hexagonal niobium(II) sulfide (NbS) [P6₃/mmc, #194] (wurtzite-type initial configuration) was studied in DFT-r2SCAN (remark: doubtful), where its near-Fermi-level density of states (DOS, window half-width ≈ 0.2 eV) equals 1.060 states/eV per atom.